crystal & system & method & remark & energy of the heaped or upright form less the flat-lying form [eV] \\
\hline
Sn_5 cluster on monolayer MoSe$_2$ & prior to any reaction with the substrate & PBEsol & the same calculation in r2SCAN+rVV10 missed its lab check & -0.83 \\